PBEsol+DMFT run on Al2Ni2Co, thin film exposing the (001) face, film thickness ~7 Å, plane indexed on the ordered lattice, Ag replacing the outermost Ni atoms finished: highest long-lived on-site d-electron moment in the paramagnetic (PM) phase = 0.249 μB, highest instantaneous on-site magnetic moment of the d electrons = 1.323 μB, m*/m_band = 1.392
PBEsol+DMFT run on niobium monoxide in Pm-3m, manganese atom occupying a niobium lattice site, 1/12 substitution finished: highest long-lived on-site d-electron moment in the paramagnetic (PM) phase = 4.260 μB, highest instantaneous on-site magnetic moment of the d electrons = 4.362 μB
PBEsol+DMFT run on Co3Si in I4/mcm finished: highest long-lived on-site d-electron moment in the paramagnetic (PM) phase = 0.339 μB, highest instantaneous on-site magnetic moment of the d electrons = 1.450 μB
PBEsol+DMFT run on FeCo2Si in Fm-3m, magnesium atom occupying a silicon lattice site, 1/8 substitution finished: highest long-lived on-site d-electron moment in the paramagnetic (PM) phase = 2.550 μB, highest instantaneous on-site magnetic moment of the d electrons = 2.755 μB
PBEsol+DMFT run on manganese disulfide in Pm finished: highest long-lived on-site d-electron moment in the paramagnetic (PM) phase = 2.700 μB, highest instantaneous on-site magnetic moment of the d electrons = 3.029 μB
PBEsol+DMFT run on B2 AlIr, palladium atom occupying an iridium lattice site, 1/16 substitution finished: highest long-lived on-site d-electron moment in the paramagnetic (PM) phase = 0.038 μB, highest instantaneous on-site magnetic moment of the d electrons = 0.694 μB
PBEsol+DMFT run on RhNiAl2 in P4/mmm, Fe substituting for Al (site 1 of 2), 1 in 12 finished: highest long-lived on-site d-electron moment in the paramagnetic (PM) phase = 2.608 μB, highest instantaneous on-site magnetic moment of the d electrons = 2.783 μB
PBEsol+DMFT run on BaNiSi in P4/nmm, (100) surface, 6.0 Å film finished: highest long-lived on-site d-electron moment in the paramagnetic (PM) phase = 0.028 μB, highest instantaneous on-site magnetic moment of the d electrons = 0.970 μB, m*/m_band = 1.057
PBEsol+DMFT run on NbB4 in C2/m finished: highest long-lived on-site d-electron moment in the paramagnetic (PM) phase = 0.074 μB, highest instantaneous on-site magnetic moment of the d electrons = 1.686 μB, m*/m_band = 1.071
PBEsol+DMFT run on MnAlSi in P4/nmm, (100) surface, 9.5 Å film finished: highest long-lived on-site d-electron moment in the paramagnetic (PM) phase = 2.290 μB, highest instantaneous on-site magnetic moment of the d electrons = 2.762 μB
PBEsol+DMFT run on Mn3Sn in P63/mmc finished: highest long-lived on-site d-electron moment in the paramagnetic (PM) phase = 2.017 μB, highest instantaneous on-site magnetic moment of the d electrons = 2.683 μB
PBEsol+DMFT run on Pd5PtAs in P4/mmm, aluminum atom occupying an arsenic lattice site, 1/4 substitution finished: highest long-lived on-site d-electron moment in the paramagnetic (PM) phase = 0.049 μB, highest instantaneous on-site magnetic moment of the d electrons = 0.743 μB
PBEsol+DMFT run on Ga3Ir4Mn in I4/mmm, iron atom occupying a manganese lattice site, 1/4 substitution finished: highest long-lived on-site d-electron moment in the paramagnetic (PM) phase = 3.856 μB, highest instantaneous on-site magnetic moment of the d electrons = 3.973 μB
PBEsol+DMFT run on Mn2LaBSi2 in P4/mmm, neutral antisite silicon on the boron sublattice, periodic cell with 24 atoms finished: highest long-lived on-site d-electron moment in the paramagnetic (PM) phase = 0.838 μB, highest instantaneous on-site magnetic moment of the d electrons = 2.008 μB
PBEsol+DMFT run on Ni4PtCo2Fe in P4/mmm, silver atom occupying a platinum lattice site, 1/4 substitution finished: highest long-lived on-site d-electron moment in the paramagnetic (PM) phase = 2.507 μB, highest instantaneous on-site magnetic moment of the d electrons = 2.749 μB
PBEsol+DMFT run on Co4N in Pm-3m, Mg substituting for Co (12-fold site), 6.25% Mg finished: highest long-lived on-site d-electron moment in the paramagnetic (PM) phase = 1.675 μB, highest instantaneous on-site magnetic moment of the d electrons = 1.899 μB